Computed values

Formula; Space group; System; observed; Theory; Remark; Result
MgY2HfO6; P21/c; -; -; GGA-PBEsol; -; "hole conductivity effective mass (directional harmonic mean) 1.172 m₀; Hill shear modulus 79.26 GPa; polycrystalline Young's modulus (Hill) 203.5 GPa; Poisson's ratio (Voigt–Reuss–Hill average) 0.284; aggregate compressional wave velocity VP 6.301 km s⁻¹"
Pd-Ni compound PdNi3; P4/mmm, No. 123; -; -; GGA-PBEsol; -; average volume per atom 11.5 Å^3/atom
rhombohedral lithium niobate; R3c, No. 161; S-on-O substitution (S_O), site fraction 1/24; undoped LiNbO3 (R3c): optical gap = 3.72 eV (single crystal, nominally pure, congruent composition (Li-deficient), optical transmission edge); r2SCAN0; doubtful: the cell isn't fully relaxed; "computed largest energy gap near the Fermi level 4.252 eV; computed occupied-unoccupied gap 4.252 eV"
Ta-Rh compound TaRh7; Fm-3m, No. 225; neutral Ta-on-Rh antisite defect (Ta_Rh) (next to 12 Rh), calculated in a cell of 32 atoms; -; HSE06 hybrid DFT; -; density of states within about 0.4 eV of the Fermi energy 0.719 states/eV per atom
rock-salt indium phosphide; Fm-3m, No. 225; Y-on-In substitution (Y_In), site fraction 1/16; -; r2SCAN meta-GGA; -; "a-axis lattice constant 5.508 Å; ⟨d⟩ from the doped site to its 6 NNs 2.827 Å; volume change per atom 0.858 %"
In3Ga3As2Sb4; Cm, No. 8; Si-on-Ga substitution (Si_Ga) (site 2 of 3), x_Si = 11.1%; -; GGA-PBEsol; -; computed occupied-unoccupied gap 0.000 eV
V2WRh; P4/mmm; (110) surface, 4.3 Å film; -; HSE06 hybrid DFT; -; computed energy gap 0.00 eV
Ag3Cu2; I4/mmm; (110) surface, 4.0 Å film; -; DFT-LDA; -; vacuum work function 4.95 eV
La-Ag-Ga compound La4AgGa; P4/mcc, No. 124; neutral Ga-on-La antisite defect (Ga_La), vs. pure elements, 24 atoms/cell; -; SevenNet-0 (machine-learned potential); doubtful: it relaxed to a cell whose proportions differ from the given one's by over 8%; formation energy E_f -0.36 eV
CdZn5Te6; R3; neutral Te vacancy (site 1 of 4), 24-atom cell; -; HSE06 hybrid DFT; -; "computed largest energy gap near the Fermi level 2.100 eV; computed occupied-unoccupied gap 2.100 eV"
Nb-Ru compound Nb2Ru; -; slab cut parallel to the (001) plane, about 10 Å thick, with aluminum in place of the outermost niobium; -; GGA-PBEsol; -; vacuum work function 3.23 eV
gadolinium niobate; P2/c, No. 13; -; -; GGA-PBEsol; -; average volume per atom 12.4 Å^3/atom
V2MoRu3; P4/mmm; (101) surface, 11.1 Å film; -; r2SCAN meta-GGA; -; "density of states within about 0.2 eV of the Fermi energy 0.617 states/eV per atom; spin polarisation near the Fermi level 4.43 %; maximum site-projected spin moment 1.798 μ_B"
PuGe3 (plutonium germanide); P4/mmm, No. 123; La-on-Pu substitution (La_Pu), site fraction 1/8; -; MACE-MPA-0 (machine-learned potential); -; energy of substitution 0.04 eV
tungsten diarsenide; C2/m, No. 12; Sc-on-W substitution (Sc_W), site fraction 1/12; -; HSE03; -; density of states within about 0.4 eV of the Fermi energy 0.322 states/eV per atom
Rh-Co-Ag compound RhCo3Ag2; P1, No. 1; -; -; r2SCAN meta-GGA; -; magnetic moment 1.11 Bohr magnetons per atom
Fr2PdBr6; Fm-3m; (111) surface, 18.6 Å film; -; r2SCAN+D3(BJ)+SOC; -; computed direct band gap 1.205 eV
Nb2CSSe; P3m1, No. 156; -; -; optB88-vdW; -; density of states within about 0.4 eV of the Fermi energy 0.275 states/eV per atom
CsRh2As2 (cesium rhodium arsenide); I4/mmm, No. 139; -; -; SCAN+rVV10; doubtful: it includes the strain energy of another functional's geometry; ΔEf -0.76 eV atom⁻¹
Mo-Al compound MoAl4; Cm, No. 8; Ge-on-Al substitution (Ge_Al) (site 1 of 7), site fraction 1/24; -; r2SCAN meta-GGA; -; energy of substitution 0.36 eV
Cs2NaAsBr6; Fm-3m, No. 225; neutral Cs vacancy (V_Cs), calculated in a cell of 30 atoms; -; HSE06 hybrid DFT; -; "computed largest energy gap near the Fermi level 3.066 eV; computed occupied-unoccupied gap 0.000 eV"
Ti-In compound Ti3In2; R-3m, No. 166; (10-11)-oriented surface, 7.8-Å-thick slab; -; HSE06 hybrid DFT; doubtful; vacuum work function 4.11 eV
silver orthosilicate; P42/n, No. 86; In-on-Si substitution (In_Si), site fraction 1/4; -; HSE06 hybrid DFT; -; "computed largest energy gap near the Fermi level 1.693 eV; computed occupied-unoccupied gap 0.000 eV"
Ba3Ge4 (barium germanide); Cmmm, No. 65; neutral Ge vacancy (V_Ge) (site 1 of 4), supercell of 28 atoms, under barium-rich conditions; -; DFT-LDA; doubtful: it includes the strain energy of another functional's geometry; formation energy E_f 0.16 eV